Computed values

formula & symmetry & case & method & remark & isotropic ²⁷Al hyperfine coupling a [MHz] & axial ²⁷Al hyperfine coupling b (A∥ = a + 2b) [MHz] \\
\hline
corundum (aluminum oxide) & - & $\mathrm{Zn_{Al}}$–$\mathrm{C_{O}}$ pair, charge 0, spin 1/2, about C1 symmetry, nucleus: Al with 5 O at 1.87 to 1.98 Å and 1 C at 1.94 Å, 1.94 Å from the atom with the most spin & PBEsol on HSE06 geometries & this charge is never the stable one; the isotropic part lacks core polarization & -32.7 & -0.40 \\
wurtzite AlN & P63mc & W on Al's site, charge +2, spin 1/2, about Cs symmetry, nucleus: Al with 4 N at 1.86 to 1.94 Å, 3.08 Å from the atom with the most spin & DD-PBE0 on HSE06 geometries & the isotropic part lacks core polarization & 39.8 & 2.30 \\